Simulation summary

Q: What does rev-vdW-DF2 give for the band of the antisymmetric C-H stretch of CH3 bonded to C (2 modes per cell) at the reacting site before the step O-H* + O-Ru(EtCp)* → (O)2Ru* + EtCpH (earlier: Ru(EtCp)(dmpd) binds at O-H and loses dmpd as Hdmpd; dmpd = 2,4-dimethylpentadienyl) on a-SiO$_2$ terminated by OH at an areal density of 4.1 nm⁻² (lateral cell size 1.5 nm²) (remark: such values missed their lab check in r2SCAN+rVV10; one small patch, and a learned potential made the glass)?
A: The harmonic wavenumber (intensity-weighted mean) is 3010 cm-1.